First-principles data

Formula, Case, Theory, Remark, Result
"bare NiSi(010), in the setting Pnma, whose b is the shortest axis", "reaction HfCp(NMe2)3 → Hf(C5H5)(NMe2)2* + NMe2* (with further changes of bonds; HfCp(NMe2)3 = (cyclopentadienyl)tris(dimethylamido)hafnium), 1.13 nm² cell", optB88-vdW//r2SCAN+rVV10, r2SCAN+rVV10 missed its lab check on barriers; crowded by its periodic images; the slab has a lower form, "E_TS − E_IS, with the adsorbed state as initial state (IS) 0.13 eV; transition-state energy relative to the separated reactants -1.74 eV"
amorphous SiO2 with 4.1 OH/nm², "reaction O-[C3H9Si]* + LaCp3 → O-La(C5H5)2* + [C3H9Si]C5H5 (LaCp3 = tris(cyclopentadienyl)lanthanum) at a full inhibitor layer of (dimethylamino)trimethylsilane (bound by SiMe3(NMe2) + H* → SiC3H9* + C2H7N; 2.8 per nm²), less one molecule per cell,, cell footprint 1.45 nm², gas pressure set to 10 Pa", transition-state theory on rev-vdW-DF2//r2SCAN+rVV10, not checked against measurements; one patch of a glass that a learned potential made; the slab has a lower form; with estimated vibrations, "log10(r_net / s⁻¹) per site at 150 °C, competing reactions neglected -29.3; log10(r_net / s⁻¹) per site at 250 °C, competing reactions neglected -24.1; log10(r_net / s⁻¹) per site at 350 °C, competing reactions neglected -20.6"
clean W(110), "Mo(C6H6)2 adsorbed on a full inhibitor layer of aniline (bound by aniline → C6H6N* + ½ H2; 2.7 per nm²), 1.48 nm² supercell", transition-state theory on rev-vdW-DF2//r2SCAN+rVV10, not checked against measurements; a structure isn't fully relaxed; with estimated vibrations, Arrhenius E_a for molecular desorption at 250 °C 0.56 eV; log10 of the molecular desorption rate constant in s⁻¹ at 150 °C 9.8; log10 of the molecular desorption rate constant in s⁻¹ at 250 °C 11.1; log10 of the molecular desorption rate constant in s⁻¹ at 350 °C 11.9
clean Cu(111), "reaction [CHO2]* + Ru(tmm)(CO)3 → [CHO2]Ru(tmm)(CO)2* + CO (Ru(tmm)(CO)3 = tricarbonyl(trimethylenemethane)ruthenium) at a full inhibitor layer of HCOOH (bound by HCOOH → CHO2* + ½ H2; 6.7 per nm²), less one molecule per cell,, 1.48 nm² supercell", optB88-vdW//r2SCAN+rVV10, not checked against measurements, "transition-state energy relative to the separated reactants 0.73 eV; E_TS − E_IS, with the adsorbed state as initial state (IS) 1.62 eV; energy of the adsorbed products relative to the separated reactants -0.04 eV; energy of the separated products relative to the separated reactants 0.73 eV"
"Si(100)-(2×1), with one H on each dimer atom, carrying the product of MoOF4 → MoOF4* (with new covalent bonds, with further changes of bonds)", "H2 adsorbed, 1.18 nm² supercell", rev-vdW-DF2//r2SCAN+rVV10, not checked against measurements; the precursor's own reaction is doubtful, "adsorption energy for molecular (undissociated) adsorption, negative if favourable -0.05 eV"
hydroxylated (0001) surface of hexagonal La2O3 with 10.0 OH groups per nm², "reaction O-H* + Ru(EtCp)2 → O-Ru(EtCp)* + EtCpH (Ru(EtCp)2 = bis(ethylcyclopentadienyl)ruthenium), cell footprint 1.20 nm², gas pressure set to 10 Pa", transition-state theory on r2SCAN+rVV10, "this method missed its lab check on sticking probabilities; the slab has a lower form; the surface has many forms, and lower ones may exist", "Arrhenius parameter E_a for the rate constant from the adsorbed state at 250 °C 2.17 eV; log10 of the frequency factor for reaction of the adsorbed molecule in s⁻¹ at 250 °C 12.3; log10 k_fwd (k_fwd in s⁻¹, adsorbed reactant) at 250 °C -8.6; base-10 logarithm of the reverse rate coefficient in s⁻¹ at 250 °C 10.2; base-10 logarithm of the reactive sticking coefficient, 250 °C -17.8"
clean Ru(0001), "reaction Ru(tmm)(CO)3 → C7H5O3Ru* + H* (by C-H scission; Ru(tmm)(CO)3 = tricarbonyl(trimethylenemethane)ruthenium) at a full inhibitor layer of FC6H4NH2 (bound by FC6H4NH2 → C6H5NF* + ½ H2; 2.5 per nm²), less one molecule per cell,, 1.57 nm² supercell", optB88-vdW//r2SCAN+rVV10, not checked against measurements, energy of the adsorbed products relative to the separated reactants -1.64 eV
a-HfO2 at 6.7 OH nm⁻² with surface-bound O-Ru(EtCp)* from the Ru(EtCp)(pyrrolyl) + O-H* ligand-exchange step with pyrrole elimination, "H2 adsorbed, 1.19 nm² supercell", r2SCAN+rVV10, one patch of a glass that a learned potential made, "Δμ_z of the cell on adsorption, with z along the outward normal and positive meaning positive end outward 0.09 e Å; ZPVE contribution to the adsorption energy 0.08 eV"
clean Mo(110), "reaction C8H17S* + H2 → OctSH + H* at a full inhibitor layer of 1-octanethiol (bound by OctSH → C8H17S* + ½ H2; 5.9 per nm²), 1.54 nm² supercell", RPBE//r2SCAN+rVV10, r2SCAN+rVV10 missed its lab check on layers' densities and losses; a higher saddle may lie on the way, transition-state energy relative to the separated reactants 1.15 eV; largest barrier from a minimum on the path itself 1.76 eV
hydroxylated (0001) surface of wurtzite ZnO with 5.6 bridging OH groups per nm², "reaction HfCl4 → HfCl3* + Cl* at a full inhibitor layer of (dimethylamino)trimethylsilane (bound by SiMe3(NMe2) + H* → SiC3H9* + C2H7N; 2.8 per nm²), less one molecule per cell,, cell footprint 1.44 nm², gas pressure set to 10 Pa", transition-state theory on r2SCAN+rVV10, "not checked against measurements; the polar slab has an unscreened field; the product can fall back, so it assumes a further step that takes 1 s; with estimated vibrations", "log10(r_net / s⁻¹) per site at 150 °C, competing reactions neglected -4.7; log10(r_net / s⁻¹) per site at 250 °C, competing reactions neglected -3.7; log10(r_net / s⁻¹) per site at 350 °C, competing reactions neglected -3.0"
clean Co(0001), "reaction CoCp(CO)2 → Co(CO)2* + C5H5* (CoCp(CO)2 = dicarbonyl(cyclopentadienyl)cobalt) at a full inhibitor layer of acetylacetone (enol) (bound by Hacac → C5H7O2* + ½ H2; 2.7 per nm²), less one molecule per cell,, cell footprint 1.47 nm², gas pressure set to 10 Pa", transition-state theory on r2SCAN+rVV10, "not checked against measurements; from a constrained structure, not a true saddle; other bonds change too; with estimated vibrations", "log10 of the frequency factor for reaction of the adsorbed molecule in s⁻¹ at 250 °C 13.1; log10 k_fwd (k_fwd in s⁻¹, adsorbed reactant) at 250 °C 4.7"
β-Si3N4(0001) with 6.0 Si-H and 6.0 NH per nm², "reaction Si-H* + Ru(EtCp)2 → Si-Ru(EtCp)* + EtCpH (Ru(EtCp)2 = bis(ethylcyclopentadienyl)ruthenium), 1.50 nm² cell", r2SCAN+rVV10, not checked against measurements, energy of the adsorbed products relative to the separated reactants 1.46 eV; energy of the separated products relative to the separated reactants 1.99 eV; product desorption energy 0.53 eV
"amorphous MoO3 with 4.1 OH per nm² (a model of molybdenum's native oxide), carrying the product of O-H* + Ru(EtCp)(NC4H4) → O-Ru(EtCp)* + pyrrole", "reaction Ru(EtCp)* + H2 → RuH* + EtCpH, cell footprint 1.46 nm², gas pressure set to 10 Pa", transition-state theory on HSE06-D3(BJ)//r2SCAN+rVV10, "not checked against measurements; from a constrained structure, not a true saddle; one patch of a glass that a learned potential made; the precursor's own reaction is doubtful; with estimated vibrations", "log10 k_fwd (k_fwd in s⁻¹, adsorbed reactant) at 250 °C 6.4"
"Cu native-oxide surrogate, Cu2O(100) with 5.6 bridging OH per square nanometer", "reaction O-H* + HfCl4 → O-HfCl3* + HCl at a full inhibitor layer of bis(dimethylamino)dimethylsilane (bound by SiMe2(NMe2)2 + H* → SiC4H12N* + C2H7N; 1.4 per nm²), less one molecule per cell,, 1.43 nm² supercell", HSE06-D3(BJ)//r2SCAN+rVV10, "not checked against measurements; from a constrained structure, not a true saddle; the true top may be higher", "transition-state energy relative to the separated reactants -1.27 eV; E_TS − E_IS, with the adsorbed state as initial state (IS) 0.74 eV; TS energy on the inhibited surface relative to that on the uninhibited surface, each at its best site -0.35 eV"
bare TiN(100), "(1,3-cyclohexadiene)(p-cymene)ruthenium adsorbed on a full inhibitor layer of bis(dimethylamino)dimethylsilane (bound by SiMe2(NMe2)2 → SiC4H12N* + C2H6N*; 1.1 per nm²), less one molecule per cell,, 1.78 nm² cell, gas at 10 Pa", transition-state theory on r2SCAN+rVV10, not checked against measurements; with estimated vibrations, "log10 θ_mol,eq (fractional, non-reactive) at 250 °C -2.8"
Si0.5Ge0.5(100)-(2×1):Cl (1 Cl per dimer atom), "reaction Cl* + PH2(tBu) → H* + PH(tBu)Cl (PH2(tBu) = (tert-butyl)phosphine), cell footprint 1.22 nm², gas pressure set to 10 Pa", transition-state theory on r2SCAN+rVV10, "this method missed its lab check on sticking probabilities; a lower path may exist; a lower, reacted state exists; one random arrangement of the alloy; with estimated vibrations", "log10(r_net / s⁻¹) per site at 150 °C, competing reactions neglected -22.9; log10(r_net / s⁻¹) per site at 250 °C, competing reactions neglected -18.5; log10(r_net / s⁻¹) per site at 350 °C, competing reactions neglected -15.5; log10(r_net / s⁻¹) per site at 450 °C, competing reactions neglected -13.3"
amorphous InGaZnO4 with 6.9 OH/nm², "tetrakis(tert-butoxo)hafnium adsorbed, 2.33 nm² supercell", transition-state theory on ωB97M-V//r2SCAN+rVV10, not checked against measurements; includes a rearrangement of the surface; one patch of a glass that a learned potential made; the adsorbed molecule has a nearly broken bond; the slab has a lower form, Arrhenius E_a for molecular desorption at 250 °C 2.77 eV; log10 of the molecular desorption rate constant in s⁻¹ at 150 °C -10.4; log10 of the molecular desorption rate constant in s⁻¹ at 250 °C -4.1; log10 of the molecular desorption rate constant in s⁻¹ at 350 °C 0.2; log10 of the molecular desorption rate constant in s⁻¹ at 450 °C 3.3
amorphous Al2O3 with 7.2 OH/nm², "reaction O-[C4H12NSi]* + WCl5 → O-WCl4* + [C4H12NSi]Cl at a full inhibitor layer of bis(dimethylamino)dimethylsilane (bound by SiMe2(NMe2)2 + H* → SiC4H12N* + C2H7N; 1.8 per nm²), 1.11 nm² supercell", optB88-vdW//r2SCAN+rVV10, "not checked against measurements; from a constrained structure, not a true saddle; one patch of a glass that a learned potential made; the slab has a lower form; the true top may be higher", transition-state energy relative to the separated reactants -0.63 eV
"wz-CoO(0001) with 5.7 bridging OH nm⁻², as a model of the native oxide on cobalt", "reaction [C4H9O3P]* + HfCl4 → Cl* + [C4H9O3P]HfCl3* at a full inhibitor layer of butylphosphonic acid (bound by BuPO3H2 → PC4H10O3* + H*; 2.8 per nm²), less one molecule per cell,, 1.40 nm² supercell", rev-vdW-DF2//r2SCAN+rVV10, "not checked against measurements; from a constrained structure, not a true saddle; this method nearly closes the oxide's gap", "transition-state energy relative to the separated reactants -1.58 eV; E_TS − E_IS, with the adsorbed state as initial state (IS) 1.08 eV"
"hydroxylated rutile SnO2(110), with 4.7 terminal OH and 4.7 bridging OH per nm²", "reaction O-[C3H9Si]* + Ru(EtCp)2 → O-Ru(EtCp)* + [C3H9Si]EtCp (Ru(EtCp)2 = bis(ethylcyclopentadienyl)ruthenium) at a full inhibitor layer of (dimethylamino)trimethylsilane (bound by SiMe3(NMe2) + H* → SiC3H9* + C2H7N; 2.3 per nm²), less one molecule per cell,, 1.29 nm² cell", HSE06-D3(BJ)//r2SCAN+rVV10, "not checked against measurements; a higher saddle may lie on the way; from a constrained structure, not a true saddle; may be too low, as electrons probably enter the slab's coarsely sampled conduction band; sensitive to the slab's thickness; the true top may be higher", transition-state energy relative to the separated reactants 2.87 eV
bare c-TaN(100) (distorted), "reaction Ru(chd)(CO)3 → Ru(chd)(CO)2* + CO* (Ru(chd)(CO)3 = tricarbonyl(1,3-cyclohexadiene)ruthenium), cell footprint 1.54 nm², gas pressure set to 10 Pa", transition-state theory on optB88-vdW//r2SCAN+rVV10, r2SCAN+rVV10 missed its lab check on sticking probabilities; a structure isn't fully relaxed; its electronic state is in doubt; the ideal slab's distortion is peculiar to this cell; the saddle may be that of another motion, "log10 k_fwd (k_fwd in s⁻¹, adsorbed reactant) at 250 °C 6.9"